HSE06 on r2SCAN geometries predicts that an O atom (neighbours Ga at 1.85 Å (which has 4 O), Zn at 2.01 Å (4 O), Ga at 2.09 Å (5 O), Zn at 2.21 Å (5 O); 3.75 Å from the defect) at an O vacancy (charge 0; the missing O was bonded to 2 In and 1 Zn; nearest metals In at 1.8 Å, In at 1.8 Å, Zn at 2.9 Å, Zn at 3.4 Å and Ga at 3.6 Å) in amorphous InGaZnO4 (remark: such values missed their lab check; a learned potential made the glass) has a quadrupole coupling C_Q of ¹⁷O of -4.51 MHz and a field-gradient asymmetry η of 0.61.